Q: What does HISS give for monoclinic CdHg2ZnTe4 in Pm, No. 6?
A: The harmonic mean of the directional hole effective masses is 0.204 m_0 and the mixing energy relative to Cd3ZnTe4 and Hg3ZnTe4 in the Pm structure is 1.512 meV atom⁻¹.

Q: What does MS-PBEl give for monoclinic Lu3ScC2Cl4 in Pm, No. 6?
A: The harmonic mean of the directional hole effective masses is 0.949 m_0.

Task: estimate the DFT-PBEsol result for monoclinic Cs2CaCd2S4 in C2/m, No. 12.
Answer: harmonic mean of the directional hole effective masses 0.766 m_0, isotropic shear modulus μ (Hill approximation) 16.48 GPa, E_Hill 41.67 GPa, ν_VRH 0.264 and longitudinal sound velocity v_l (polycrystalline) 3.441 km s⁻¹

Q: What does vdW-DF3-opt2 give for Na2ZnSnS4 in I-42m?
A: The harmonic mean of the directional hole effective masses is 1.605 m_0.

Q: What does PBEsol+D3(BJ) give for rhombohedral Cd7S6Se in R3m, No. 160?
A: The harmonic mean of the directional hole effective masses is 0.362 m_0.

Q: What does DFT (LDA) give for tetragonal Zn2GaPN4 in I-4, No. 82?
A: The harmonic mean of the directional hole effective masses is 0.968 m_0, the isotropic shear modulus μ (Hill approximation) is 109.2 GPa, the E_Hill is 278.7 GPa, the elastic constant C11 is 302.8 GPa and the elastic constant C12 is 151.7 GPa.

Q: What does DFT-PBEsol give for orthorhombic BaSrSb2O4Cl2 in Amm2, No. 38?
A: The harmonic mean of the directional hole effective masses is 2.643 m_0, the isotropic shear modulus μ (Hill approximation) is 25.77 GPa, the E_Hill is 66.05 GPa, the highest Gamma-point phonon wavenumber of the calculated cell is 583.1 1/cm, the mixing energy relative to SrSbO2Cl and BaSbO2Cl in the Cmcm structure is 4.157 meV atom⁻¹ and the ν_VRH is 0.282.

Q: What does DFT (LDA) give for rhombohedral InAlSe3 in R3c, No. 161 (remark: doubtful: the gap is so narrow that the bands may be inverted)?
A: The harmonic mean of the directional hole effective masses is 0.485 m_0.

Task: estimate the DFT-PBEsol result for triclinic CsMgBeF5 in P1, No. 1 (remark: doubtful).
Answer: harmonic mean of the directional hole effective masses 5.599 m_0

Q: What does hybrid DFT (HSE06) give for hexagonal NaIrTe2 in P63/mmc, No. 194 (remark: doubtful)?
A: The harmonic mean of the directional hole effective masses is 0.511 m_0.

Task: estimate the TASK result for monoclinic NaAgAl2S2Te2 in C2, No. 5 (remark: doubtful).
Answer: harmonic mean of the directional hole effective masses 1.433 m_0

Task: estimate the DFT (LDA) result for trigonal Mg2PbS3 in P-3m1, No. 164.
Answer: harmonic mean of the directional hole effective masses 0.400 m_0

Task: estimate the BLYP result for KLi2Sb in R3m (remark: doubtful).
Answer: harmonic mean of the directional hole effective masses 0.436 m_0

Task: estimate the rSCAN result for trigonal HfSn2S3Se3 in P3m1, No. 156.
Answer: harmonic mean of the directional hole effective masses 0.349 m_0

Task: estimate the r²SCAN+rVV10 result for orthorhombic Fr2KTl3Cl6 in Amm2, No. 38 (remark: doubtful: this method may have relaxed the cell to another structure than the given one).
Answer: harmonic mean of the directional hole effective masses 0.785 m_0

Task: estimate the DFT (r2SCAN) result for hexagonal CsNaS in P63/mmc, No. 194 (remark: doubtful).
Answer: harmonic mean of the directional hole effective masses 0.906 m_0